Simulation summary

Crystal  Symmetry  Case  experimental value  Method  Surface energy [J/m2]
TiO2-II  Pbcn  (100) surface, 4.5 Å film  TiO2 (rutile, P42/mnm): mean surface energy 2.2 J/m² (anhydrous surface)  PET-OMat-S (machine-learned potential)  0.99